Computed values

low-density non-crystalline InGaZnO4 (mass density 5.24 g/cm³), O atom (bonded to 2 In and 1 Zn; 3.96 Å from the defect) at interstitial H (charge +1; as a hydroxyl; nearest metals Zn at 2.7 Å, Zn at 2.7 Å, Zn at 2.7 Å, Zn at 3.5 Å and In at 3.8 Å); LAK on r2SCAN geometries (remark: such values missed their lab check; a learned potential made the glass); C_Q(¹⁷O): 3.43 MHz
amorphous multicomponent oxide with In, Ga and Zn cations in a mole ratio of 2:1:1, O atom (bonded to 2 In and 2 Zn; 3.32 Å from the defect) at interstitial H (charge -1; as a hydroxyl; nearest metals Ga at 2.3 Å, Zn at 2.5 Å, In at 2.7 Å, In at 2.8 Å and Zn at 2.8 Å); HSE06 on r2SCAN geometries (remark: such values missed their lab check; a learned potential made the glass; it may ionize in a larger cell; metals trap two of the electrons, and in HSE06 such forms are almost never as stable as charge +1; includes a lasting rearrangement of the glass; the sign means little, as η is near 1); C_Q(¹⁷O): -1.54 MHz
amorphous In-Zn oxide (In:Zn = 1:1), O atom (bonded to 4 In; 2.89 Å from the defect) at an O vacancy holding one H (charge +1; as H on metal; the missing O was bonded to 1 In and 3 Zn; nearest metals Zn at 1.7 Å, In at 2.2 Å, Zn at 2.4 Å, Zn at 2.5 Å and In at 3.3 Å); LAK on r2SCAN geometries (remark: such values missed their lab check; a learned potential made the glass); C_Q(¹⁷O): -1.93 MHz
amorphous multicomponent oxide with In, Ga and Zn cations in a mole ratio of 4:1:1, O atom (bonded to 3 In and 1 Ga; 2.73 Å from the defect) at an O vacancy (charge 0; the missing O was bonded to 3 In and 1 Ga; nearest metals Ga at 1.5 Å, In at 1.8 Å, In at 2.3 Å, In at 2.8 Å and In at 3.8 Å); HSE06 on r2SCAN geometries (remark: such values missed their lab check; a learned potential made the glass; the sign means little, as η is near 1); C_Q(¹⁷O): 3.17 MHz